Simulation summary

According to HSE06, an As_W center in 2H-WTe2 in P6_3/mmc (1 of 8 replaced) has a calculated gap between filled and empty levels of 0.000 eV.
At the r2SCAN+rVV10 level, an Ag_Mo center in α-MoO3 (Ag doping level: 25%) (remark: doubtful: the moment doesn't fit the electron count, so bands are partly filled on this k-mesh) shows a calculated gap between filled and empty levels of 0.000 eV.
At the sX-LDA level, a Zn_Si center in B20 FeSi (1 of 16 replaced) (remark: doubtful: the moment doesn't fit the electron count, so bands are partly filled on this k-mesh) shows a calculated gap between filled and empty levels of 0.000 eV, a net spin moment of the cell of 48.49 μB and a largest spin moment on one atom of 3.464 μB.
At the LDA level, a W_Ag center in trigonal AgAlS2 in P3m1 (1 of 9 replaced) shows a calculated gap between filled and empty levels of 0.000 eV.